compound	symmetry	system	functional	remark	result	experiment
sodium lanthanum titanate (NaLaTi₂O₆)	Pmm2	at 2.5 GPa	r²SCAN	doubtful	average electron effective mass 0.63 m₀	-
ordered In₀.₅Al₁.₅O₃	R3̄	-	GGA-PBEsol	-	density ρ 4.628 g/cc; mean nearest-neighbour distance 1.890 angstrom; unit-cell parameter a 4.880 angstrom; unit cell dimension c 15.23 angstrom; average In-site bond length (6 nearest neighbors) 2.185 angstrom	-
ordered Ge₀.₅Si₀.₅O₂	Fmmm	at 6 GPa	HSE06@PBE	-	calculated E_gap 5.97 eV	-
Al₃InO₈Zn₂	R3̄m	at 8 GPa	r2SCAN+D3(BJ)	-	calculated E_gap 3.67 eV	-
MoHfP2	P-3m1	-	DFT-LDA	-	V/N 15.3 Å^3/atom	-
MoSSe₃Ti	P3m1	-	GGA-PBEsol	doubtful	DOS near EF (about ±0.2 eV) 0.262 states/eV per atom	-
aluminum antimonide (AlSb)	-	on the lattice of GaSb	DFT-LDA	-	bulk elastic modulus 62 GPa	unstrained AlSb (zincblende, F-43m): bulk modulus = 58.2 GPa
PbSnI6	R3	-	PBE+D3	-	isotropic shear modulus μ (Hill approximation) 5.16 GPa; Hill-averaged Young's modulus 13.43 GPa; C11 19.23 GPa; C12 7.55 GPa; C13 7.40 GPa	-